First-principles data

r2SCAN+rVV10 with HSE06 band edges run on ordered GeSe0.75S0.25 [P-1, No. 2], selenium vacancy (V_Se), 2i site at (0.3, 0.3, 0.35), under the growth conditions most favorable for the defect (remark: further charges may be stable) finished: charge-state +2 formation energy (E_F at the VB maximum) = 0.95 eV, charge-state +1 formation energy (E_F at the VB maximum) = 1.61 eV, charge-state 0 formation energy (E_F at the VB maximum) = 1.88 eV, charge-state -1 formation energy (E_F at the VB maximum) = 2.69 eV, charge-state -2 formation energy (E_F at the VB maximum) = 3.59 eV